First-principles data

Task: estimate the r²SCAN+rVV10 result for the etch step *Mo + *I → MoI(g) (the Mo is an adatom, and takes I from the terrace) on I-covered Mo(110) (0.9 I atoms per nm² on the terrace) (1.12 nm² surface cell).
Answer: Bader charge of the reacting I atom at the transition state -0.48 e